[MACE-MPA-0+D3(BJ) (machine-learned potential)] LaYO3 (P-6m2), (0001) biaxial strain, ε∥ = +1.6%, ε⊥ = 0: E_strain = 7.493 meV per atom, mean in-plane stress σ∥ (positive = tensile) = 3.529 GPa
[r2SCAN meta-GGA] V2Pd (Cmcm): heat of formation = -0.13 eV per atom
[r2SCAN meta-GGA] C3H9Br2IS (C2/c): lowest Γ-point phonon frequency excluding acoustic modes (imaginary reported as negative) = 10.91 1/cm
[AM05] Mn2Pd3Ni (C2/m): density of states within about 0.2 eV of the Fermi energy = 0.723 states/eV per atom, DOS spin polarization near EF = -21.39 %, maximum local spin moment = 3.708 μ_B
[DFT (PBEsol)] Mo3Fe (Pm-3n) (remark: doubtful): DOS spin polarization near EF = 16.99 %
[HSE06+D3(BJ)] C18H4Br4N4S4 (P-1) (remark: doubtful): direction-averaged hole mass mh (harmonic mean) = 1.663 m_e
[WC] MnSn2 (I4/mcm): magnetic moment = 0.68 Bohr magnetons per atom
[PET-OMat-S (machine-learned potential)] CrRh12Zn3 (P4/mmm): heat of formation = -0.12 eV per atom
[r2SCAN+D3(BJ)] LuCuZnAs2 (P3m1) (remark: doubtful: it includes the strain energy of another functional's geometry): heat of formation = -0.75 eV per atom
[DFT (PBEsol)] La2ZrSn2 (Immm): Debye temperature ΘD from the average sound velocity = 236.0 K
[DFT (PBEsol)] URu4B (P6/mmm): density of states within about 0.4 eV of the Fermi energy = 1.442 states/eV per atom, DOS spin polarization near EF = 9.23 %, maximum local spin moment = 1.335 μ_B
[r2SCAN meta-GGA] Ag2Mn2TiSe6 (P-31m): density of states within about 0.4 eV of the Fermi energy = 0.381 states/eV per atom, DOS spin polarization near EF = 87.17 %, maximum local spin moment = 3.798 μ_B